compound & space group & system & theory & result \\
\hline
monoclinic Cu$_2$HgGeTeS$_3$ & Cm & - & r2SCAN & quadrupole coupling size (Hg) 106 MHz; highest NQR line (Hg) 57.4 MHz; field gradient's asymmetry (Ge) 0.18 \\
orthorhombic indium phosphide (InP$_5$) & Pmc2$_1$ & electrons as charge carriers & HSE06 + spin-orbit coupling & highest power factor over relaxation time (with a coefficient of at least 100 microvolt per K, 600 K) 26 ×10¹⁰ W/(m K² s) \\